Simulation summary

monoclinic ZrO2 (P21/c), vacancy of O, charge -1, spin 1/2, on the O site with 4 Zr at a mean 2.21 Å, about C1 symmetry, nucleus: Zr with 6 O at 2.11 to 2.22 Å, 3.31 Å from the atom with the most spin / DFT-HSE06 (remark: hardly checked against measurements for such a metal; the orbital term is left out, and may be large; the isotropic part lacks core polarization) / ⁹¹Zr anisotropic hyperfine coupling constant b (A∥ = a + 2b) -8.02 MHz